formula	symmetry	method	result	experimental value
KHTeOF4	P21	r²SCAN	stiffness matrix element C44 4.9 GPa; stiffness matrix element C55 10.5 GPa; stiffness matrix element C66 8.8 GPa; stiffness matrix element C15 3.5 GPa; stiffness matrix element C25 1.6 GPa; stiffness matrix element C35 4.0 GPa	-
TeSe2	P21	r²SCAN+rVV10 and r²SCAN	stiffness matrix element C46 1.6 GPa	-
MgCd2Te3	Cc	r²SCAN+rVV10 and r²SCAN	stiffness matrix element C44 11.5 GPa; stiffness matrix element C55 11.5 GPa; stiffness matrix element C66 15.2 GPa; stiffness matrix element C15 5.2 GPa; stiffness matrix element C25 -5.3 GPa; stiffness matrix element C35 -0.1 GPa	-
CaNb3O8	Cm	PBEsol+U	stiffness matrix element C46 5.2 GPa	-
MnPtSbO6	Pc	r²SCAN+U and HSE06	stiffness matrix element C44 104 GPa; stiffness matrix element C55 103 GPa; stiffness matrix element C66 147 GPa; stiffness matrix element C15 3.0 GPa; stiffness matrix element C25 2.3 GPa; stiffness matrix element C35 -3.7 GPa	-
monoclinic Ga2S3	Cc	r²SCAN	stiffness matrix element C11 76.8 GPa; stiffness matrix element C12 21.5 GPa; stiffness matrix element C13 17.7 GPa; stiffness matrix element C22 67.5 GPa; stiffness matrix element C23 14.2 GPa; stiffness matrix element C33 109 GPa	-
In7AlSb8	F-43m	r²SCAN+rVV10 and r²SCAN	stiffness matrix element C11 68.3 GPa; stiffness matrix element C12 37.1 GPa; stiffness matrix element C44 30.9 GPa	-
V2WO8	Cm	r²SCAN	stiffness matrix element C44 37.4 GPa; stiffness matrix element C55 50.4 GPa; stiffness matrix element C66 58.1 GPa; stiffness matrix element C15 7.8 GPa; stiffness matrix element C25 -4.1 GPa; stiffness matrix element C35 -2.2 GPa	-
SrZnOSe	Cmc21	r²SCAN	stiffness matrix element C11 111 GPa; stiffness matrix element C12 53.6 GPa; stiffness matrix element C13 23.2 GPa; stiffness matrix element C22 82.6 GPa; stiffness matrix element C23 34.5 GPa; stiffness matrix element C33 146 GPa	-
SrCaMgSi2O7	P21	r²SCAN	stiffness matrix element C11 149 GPa; stiffness matrix element C12 51.5 GPa; stiffness matrix element C13 58.2 GPa; stiffness matrix element C22 156 GPa; stiffness matrix element C23 77.8 GPa; stiffness matrix element C33 166 GPa	-
La3Ga3Al2SnO14	P321	r²SCAN	stiffness matrix element C11 189 GPa; stiffness matrix element C12 104 GPa; stiffness matrix element C13 104 GPa; stiffness matrix element C33 263 GPa; stiffness matrix element C44 53.0 GPa; stiffness matrix element C14 -6.7 GPa	-
stannite Ag2ZnSnS4	-	r²SCAN	stiffness matrix element C11 72.3 GPa; stiffness matrix element C12 55.7 GPa; stiffness matrix element C13 54.6 GPa; stiffness matrix element C33 87.2 GPa; stiffness matrix element C44 22.7 GPa; stiffness matrix element C66 31.2 GPa	-
zinc-blende AlAs	F-43m	r²SCAN	stiffness matrix element C11 117 GPa; stiffness matrix element C12 55.7 GPa; stiffness matrix element C44 58.4 GPa	C11 = 119.9 GPa (zincblende), C12 = 57.5 GPa (zincblende), C44 = 59.9 GPa (zinc blende, 77 K)
MnAl2TiO6	R3	r²SCAN+U and HSE06	stiffness matrix element C15 5.3 GPa	-
SrFeIrO6	P312	r²SCAN+U and PBEsol+U	stiffness matrix element C11 191 GPa; stiffness matrix element C12 92.4 GPa; stiffness matrix element C13 62.3 GPa; stiffness matrix element C33 111 GPa; stiffness matrix element C44 35.2 GPa; stiffness matrix element C15 -21.3 GPa	-
AgPtAsS2	Cmc21	r²SCAN	stiffness matrix element C11 151 GPa; stiffness matrix element C12 85.1 GPa; stiffness matrix element C13 54.5 GPa; stiffness matrix element C22 153 GPa; stiffness matrix element C23 67.1 GPa; stiffness matrix element C33 206 GPa	-